LiMg2Be8AlN8 in P312
functional: HSE06
magnetic moment: 0.00 μB per atom

ZnPd3O7 in P-1
functional: r2SCAN
magnetic moment: 0.00 μB per atom

rocksalt indium monophosphide in Fm-3m
functional: r2SCAN
magnetic moment: 0.00 μB per atom

KBiP2S6 in P2_1
functional: r2SCAN
magnetic moment: 0.00 μB per atom

AgGa2AsS2 in I-4m2
functional: r2SCAN
magnetic moment: 0.00 μB per atom

Zn3Ga4P6 in C222
functional: HSE06
magnetic moment: 0.00 μB per atom

Ag3HgNbO4 in P1
functional: r2SCAN
magnetic moment: 0.00 μB per atom

TlBi3Te2I6 in R-3m
functional: r2SCAN+rVV10
magnetic moment: 0.00 μB per atom

SrCa2O3 in P-3m1
functional: r2SCAN
magnetic moment: 0.00 μB per atom

Sr2Nb5O9 in P4/mmm
functional: r2SCAN
magnetic moment: 0.00 μB per atom

TiSeS in P3m1
functional: r2SCAN+rVV10
magnetic moment: 0.00 μB per atom

Pb4Lu2O7 in P21
functional: r2SCAN
magnetic moment: 0.00 μB per atom